Simulation summary

compound  space group  system  expt.  method  remark  result
OTi6  #163  -  -  linear response in PBEsol  -  λ 0.44
SiTcY  #129  -  -  DFT (r2SCAN)  -  maximum local moment m_max 0.51 μ_B; saturation magnetisation μ_0M_s 0.04 T; absolute value of the spin polarization at EF 37 %; energy by which FM order is favored over the best competing order 13 meV per magnetic atom
Co4CuInSe8  #216  -  -  hybrid DFT (HSE06)  -  calculated Eg 0.88 eV
SrCd3O4  Cmmm  -  -  r2SCAN0  -  ion-clamped dielectric constant 4.35; frequency of the lowest Γ-point optical mode 92 cm⁻¹; top of the phonon spectrum at Γ with the LO–TO correction applied 512 cm⁻¹
Zn4Se3S  I-42m  temperature: 600, bands: hse06, carriers: holes, doping: 19  -  AMSET without the carriers' screening of phonons (r2SCAN's bands fitted to HSE06's, with spin-orbit coupling)  -  p-type carrier mobility at 600 K computed with AMSET 15 cm2/V·s; AMSET-calculated p-type mobility at 600 K along the axis with the second-highest mobility 15 cm2/V·s; fraction of hole scattering due to polar phonons in the pure crystal at 600 K 95 %; Fröhlich scattering rate for holes in the pristine material at 600 K 147.5 per ps; μh (p = 10¹⁹ cm⁻³, 600 K, AMSET) 12 cm2/V·s; electrical conductivity σ computed with AMSET for 10¹⁹ cm⁻³ hole doping at 600 K 20 S/cm
Bi2NiPdSr  #11  -  -  r2SCAN+rVV10  -  formation energy -0.49 eV/atom
MnNaSb  #129  -  -  DFT (r2SCAN)  -  formation energy -0.52 eV/atom
ilmenite sodium antimonate  #148  -  -  PBEsol, with HSE06's band energies  -  hole mobility weighted by the density-of-states effective mass to the power 3/2 53 cm2/V·s; basal-plane hole mobility (tetragonal, trigonal or hexagonal crystal) 0.0 cm2/V·s
Mg4O5V  #12  temperature: 300  -  r2SCAN+U  without scattering by spins  average lattice thermal conductivity of the isotopically pure crystal at 300 K (BTE, r2SCAN+U) 30.31 W/mK; BTE-calculated LTC along the a axis at 300 K using r2SCAN+U 27.57 W/mK; phonon thermal conductivity in the c direction at 300 K from the BTE with r2SCAN+U force constants 25.75 W/mK
trigonal lithium niobate  -  -  formation enthalpy -1365.2 kJ/mol (hexagonal, 298 K)  hybrid DFT (HSE06)  -  formation energy -2.66 eV/atom
Ag2AsRbS4(100)  #121  -  -  r2SCAN+rVV10  -  ionization potential 5.04 eV
OSc3Zn  #221  -  -  Meep, on r2SCAN  -  WGP ER (λ = 193 nm) 7.2 dB; TM transmittance of the wire-grid polarizer at 193 nm 23 %
spinel CdLu2Se4  -  -  -  Boltzmann equation in r2SCAN+rVV10  -  wave-like tunneling fraction of the lattice thermal conductivity at 300 K from the Boltzmann transport equation with r2SCAN 4.74 %; r2SCAN Boltzmann-transport lattice thermal conductivity anisotropy (highest/lowest direction) at 300 K 1.00; minimum principal component of κph(300 K) from the BTE at the r²SCAN level 3.86 W/mK; average frequency-normalised phonon linewidth at 300 K (Boltzmann transport, r2SCAN) 1.67 %; directionally averaged lattice thermal conductivity κL at 300 K from the r2SCAN phonon BTE 3.86 W/mK
NdFe6Ga6  Immm  -  -  r2SCAN+DMFT at 600 K with a fixed double counting, paramagnetic, from the conductivity under 0.5 eV  -  ħω_p (DMFT, σ(ω) integrated from 0 to 0.5 eV) 3.84 eV
Al2GeS  #122  -  -  DFT (r2SCAN)  -  mean atomic volume 21.8 Å3/atom
P2S6Sn  #146  temperature: 300  -  HSE06+D3  -  lattice thermal cond. κ_latt ∥ c (T = 300 K, HSE06, Boltzmann eq.) 1.75 W/mK